Simulation summary

atomic C on the Si-terminated C49-TiSi2(021) surface (axes a < c < b, 1.2 C atoms/nm², most stable site) was studied in rev-vdW-DF2 (remark: this method missed its lab check on pure metals; the real surface would probably be partly covered by its own adatoms), where its C adsorption energy relative to gas-phase CH₄ − 2 H₂ (negative = exothermic) equals 1.29 eV.
atomic H on the Mo/Si-terminated tetragonal MoSi2(110) surface (1.9 hydrogen atoms per square nanometre, energetically most favourable site) was studied in rev-vdW-DF2 (remark: this method missed its lab check on pure metals), where its adsorption energy per H atom with respect to H₂ gas (negative when exothermic) equals -0.29 eV.
Within HSE06-D3(BJ) on r²SCAN+rVV10 geometries, one Cl2 molecule on free-standing monolayer h-BN with a 13-atom hole (the three rings about one B) whose 9 rim atoms each carry one H (remark: r2SCAN+rVV10 missed its lab check on the few such cases measured) is found to have a physisorption energy (negative if bound) of -0.330 eV.
the Cl adatom on the ferromagnetic Ni(111) surface (2.1 chlorine atoms per square nanometre, energetically most favourable site) was studied in r²SCAN+rVV10 on rescaled rev-vdW-DF2 geometries (remark: the same calculation in rev-vdW-DF2 missed its lab check on pure metals), where its Cl adsorption energy, reference gaseous HCl minus one-half H₂, negative = exothermic equals -1.59 eV.